Calculated properties

| Compound | Space group | System | Method | Remark | Result |
|---|---|---|---|---|---|
| GeN₄Si₂ | P2₁/m | (001)-oriented surface, 13.6 Å film | DFT (PBE) | - | nearest-neighbor distance averaged over all atoms 1.743 Å; film thickness measured between the outermost atomic centers 11.57 Å; closest atom–atom distance 1.681 Å |
| tetragonal lanthanum carbide | - | (100)-oriented surface, 7.8 Å film | DFT (PBEsol) | - | nearest-neighbor distance averaged over all atoms 1.738 Å; film thickness measured between the outermost atomic centers 5.888 Å; closest atom–atom distance 1.280 Å |
| hcp titanium | - | (10-10)-oriented surface, 5.0 Å film | DFT (PBEsol) | - | nearest-neighbor distance averaged over all atoms 2.725 Å; film thickness measured between the outermost atomic centers 3.093 Å; closest atom–atom distance 2.725 Å |
| CoGePtSi | Pmc2₁ | (010)-oriented surface, 18.1 Å film | DFT (PBEsol) | - | nearest-neighbor distance averaged over all atoms 2.311 Å; film thickness measured between the outermost atomic centers 16.65 Å; closest atom–atom distance 2.259 Å |
| Ta | Im-3m | (111) surface, 4.7 Å film | DFT (PBEsol) | - | nearest-neighbor distance averaged over all atoms 2.597 Å; film thickness measured between the outermost atomic centers 3.322 Å; closest atom–atom distance 2.541 Å |
| Ca₂CdPd | Amm2 | (010)-oriented surface, 8.3 Å film | DFT (PBE) | - | nearest-neighbor distance averaged over all atoms 2.873 Å; film thickness measured between the outermost atomic centers 6.564 Å; closest atom–atom distance 2.771 Å |
| MnCoNi | P3m1 | (11-20) surface, 4.9 Å film | DFT (PBEsol) | doubtful | nearest-neighbor distance averaged over all atoms 2.360 Å; film thickness measured between the outermost atomic centers 3.729 Å; closest atom–atom distance 2.349 Å |
| TaNbCTe | Imm2 | (100) surface, 9.6 Å film | DFT (PBE) | - | nearest-neighbor distance averaged over all atoms 2.319 Å; film thickness measured between the outermost atomic centers 9.114 Å; closest atom–atom distance 1.986 Å |
| platinum (Pt) | - | (111) film, about 12 Å thick, with Al for the outermost Pt | DFT (PBE) | - | nearest-neighbor distance averaged over all atoms 2.650 Å; z_max − z_min of the atomic positions 8.916 Å; nearest-neighbor distance between a substituted site and the rest of the film 2.611 Å |
| GeSSe | P3m1 | sheet, 2 layers | PBE+D3(BJ) | - | nearest-neighbor distance averaged over all atoms 2.478 Å; z_max − z_min of the atomic positions 8.858 Å; mean interlayer d-spacing 5.987 Å |
| NiPdSi₂ | Pmmn | (010)-oriented surface, 4.9 Å film | r2SCAN meta-GGA | - | nearest-neighbor distance averaged over all atoms 2.354 Å; film thickness measured between the outermost atomic centers 3.211 Å; closest atom–atom distance 2.280 Å |
| Mn3Ir | - | (0001) film, about 8 Å thick, with Al for the outermost Mn | DFT (PBEsol) | - | nearest-neighbor distance averaged over all atoms 2.458 Å; z_max − z_min of the atomic positions 6.437 Å; nearest-neighbor distance between a substituted site and the rest of the film 2.564 Å |
| chalcopyrite zinc silicon diarsenide | I-42d | (110)-oriented surface, 5.9 Å film | DFT (PBEsol) | - | nearest-neighbor distance averaged over all atoms 2.353 Å; film thickness measured between the outermost atomic centers 4.679 Å; closest atom–atom distance 2.271 Å |
| Cd₃S₂Se | P3m1 | (11-20)-oriented surface, 4.3 Å film | DFT (PBE) | - | nearest-neighbor distance averaged over all atoms 2.507 Å; film thickness measured between the outermost atomic centers 2.781 Å; closest atom–atom distance 2.482 Å |
| rock-salt CsF | Fm-3m | (110) surface, 4.3 Å film | DFT (PBEsol) | - | nearest-neighbor distance averaged over all atoms 2.720 Å; film thickness measured between the outermost atomic centers 2.085 Å; closest atom–atom distance 2.720 Å |
| NbWS4 | C2/m | sheet, 1 layer | PBE+D3(BJ) | - | nearest-neighbor distance averaged over all atoms 2.422 Å; z_max − z_min of the atomic positions 3.150 Å; lattice constant a 3.244 Å; cell length b 5.631 Å |